Calculated properties

At the DFT (r2SCAN) level, the (010) surface of Pb4SSe3 in C2/m (8.6 Å film) shows an electron affinity (EA) of 3.33 eV.